hafnium disilicide (HfSi2) in C2/c, monoclinic, Ni_Hf center, 1 of 10 replaced | HISS | density of states within about 0.4 eV of the Fermi energy: 0.180 states/eV per atom
CoSe2 in C2/m, (001) surface, 8.0 Å film | PBEsol | density of states within about 0.2 eV of the Fermi energy: 0.388 states/eV per atom
Nb-Cr compound Nb3Cr in Fm-3m, cubic, (110) slab, 6.7 Å slab | HSE06 (remark: doubtful: it includes the strain energy of another functional's geometry) | specific surface energy: 2.50 J m-2
lithium thioindate (LiInS2) in Pna21, orthorhombic, (100) slab, 6.9 Å slab | MVS | E_vac − E_VBM: 6.39 eV
titanium(III) sulfide (Ti2S3) in R-3, rhombohedral | BLYP | density of states within about 0.4 eV of the Fermi energy: 0.670 states/eV per atom
Pd-Ga-Al compound Pd2Ga2Al in P-3m1, trigonal | optPBE-vdW (remark: doubtful: it includes the strain energy of another functional's geometry) | formation energy: -0.56 eV atom⁻¹
LaIrCoO6 in P312, (11-20) surface, 10.1 Å film | r2SCAN (remark: doubtful) | electron affinity: 5.97 eV
AuCu2SiS4(100) slab in I-42m, tetragonal, 8.0 Å slab | MACE-MPA-0 (machine-learned potential) | specific surface energy: 0.39 J m-2
Sc-Hf-Cu-Ga compound ScHfCuGa in F-43m, cubic, neutral Ga_Sc center, 32-atom supercell | r2SCAN+D3(BJ)-ATM | density of states within about 0.4 eV of the Fermi energy: 0.551 states/eV per atom | near-E_F spin polarization: 3.23 % | net spin magnetic moment per cell: 5.835 μB | largest single-site spin moment (m_max): 0.509 μB
Ca2HfTaN4 (calcium hafnium tantalum nitride) in P2/m, monoclinic, C_N center (next to 3 Ca, 2 Hf and 1 Ta), 1 of 16 replaced | r2SCAN | lattice parameter a: 5.593 Å | unit-cell parameter b: 3.226 Å | lattice constant c: 5.869 Å | avg. dopant–NN distance (6 neighbors): 2.328 Å | atomic volume change ΔΩ/Ω_0: 0.824 %
SiGe in C2/m, monoclinic | PBEsol | calculated E_g^dir: 0.744 eV
anti-ThCr2Si2-type La2BiO2 | LDA+U | density of states within about 0.4 eV of the Fermi energy: 0.167 states/eV per atom
Mg-Mo-Pt compound MgMoPt6 in P4/mmm, tetragonal, neutral Vac_Pt center (next to 4 Mo and 8 Pt), supercell size: 32 atoms, reference: pure elements | LDA | energy of formation: 1.85 eV
BeCdO2 (beryllium cadmium oxide) in I-42d, tetragonal, (110) slab, 4.9 Å slab | HSE03 | calculated E_gap: 3.04 eV
LuNbN2 in P63/mmc, neutral Lu vacancy, 32-atom cell | r2SCAN | average outward displacement of the defect's nearest neighbors: 0.092 Å | maximum host-atom displacement: 0.098 Å
RbKSc2S4 in P-6m2, Ca substituting for Sc, 1 in 8 | HSE06 (remark: doubtful: it includes the strain energy of another functional's geometry) | energy of substitution: 2.71 eV